Simulation summary

PbTe2 (R-3m) | optB86b-vdW | crystallographic density D_x: 7.77 g/cc | formation energy ΔE_cp relative to the most competing phases: 241 meV per atom | total DOS at the Fermi energy: 1.02 per eV per atom